Formula & Symmetry & Case & Functional & Remark & A$_{iso}$(¹⁷⁷Hf) [MHz] & Axial part (A∥ − A$_{iso}$)/2 of the ¹⁷⁷Hf hyperfine tensor [MHz] \\
\hline
monoclinic hafnium dioxide & P2$_1$/c & Mg–Cu complex ($\mathrm{Mg_{Hf}}$–$\mathrm{Cu_{i}}$), charge 0, spin 1/2, about C1 symmetry, nucleus: Hf with 7 O at 2.00 to 2.28 Å, 3.77 Å from the atom with the most spin & r2SCAN on HSE06 geometries & hardly checked against measurements for such a metal; the isotropic part lacks core polarization & 3.92 & 0.87 \\